According to r2SCAN+U, PbCuAsO₄ (#2) has an E_form of -1.3 eV/atom.

According to r²SCAN, the (100) surface plane of Ca₃ZnO (#63) has a surface energy per unit area of 0.5 J m-2.

Experiment gives BaY2F8 (C2/m) a refractive index of 1.51 (monoclinic, at 1000 nm, average over directions). According to r2SCAN0, of the electrons alone, at long wavelengths, BaY₂F₈ (#12) has a Δn of 0.023 and a n of 1.522.

According to r²SCAN, rocksalt MgSe has a lattice thermal conductivity along the most conductive direction at 300 K (BTE, r2SCAN) of 10.69 W/mK.